compound	space group	functional	magnetic moment [μB/atom]
C13H8Cu2N3O4	Cc	r2SCAN+rVV10	0.00
Mn2 Pd8 Pt1	#12	DFT (r2SCAN)	0.00
Cr1 I6 Sc1	#162	r2SCAN+U+rVV10	0.00
Mn3 O14 P4 Zn1	#14	r2SCAN+U	0.23
Ce1 Pa1 Rb2 Te4	#10	r2SCAN+rVV10	0.38
Br6 Li1 Sr1 U1	#163	r2SCAN+U	0.33
bcc chromium	-	DFT (r2SCAN)	0.00
Ni12 Sb3 Zn1	#123	DFT (r2SCAN)	0.06
Ni1 Sn2 Y2	#12	DFT (r2SCAN)	0.11
CoZn4	I4/mmm	DFT (r2SCAN)	0.00
Ca1 Nb2 O8 Ta1	#65	DFT (r2SCAN)	0.08
Co2 F5	#2	r2SCAN+U	0.14